First-principles data

## NbVO$_{5}$ (#14)
r2SCAN+U results
volume per atom: 16.3 Å³ per atom

## Li$_{2}$InBi (#225)
HSE06 results
theoretical energy band gap: 0.00 eV

## Pd$_{3}$CuZn$_{5}$(11-22) surface (#162)
r2SCAN results
surface energy per unit area: 1.25 J/m²

## BiRu$_{2}$O$_{7}$ (#24)
r2SCAN results
volume per atom: 13.2 Å³ per atom

## Hg$_{2}$GeSe$_{4}$(103) surface (#82)
r2SCAN+rVV10 results
surface energy per unit area: 0.48 J/m²

## Li$_{5}$Si$_{2}$B$_{12}$ (#2)
r2SCAN results
shear modulus of elasticity: 63 GPa
Young's modulus of elasticity: 156 GPa

## Fe2CoAs2P4 (P-1)
r2SCAN results
decomposition energy (negative if stable): 49 meV atom⁻¹

## NiGe$_{2}$O$_{5}$ (#146)
r2SCAN+U results
K$_{0}$: 160 GPa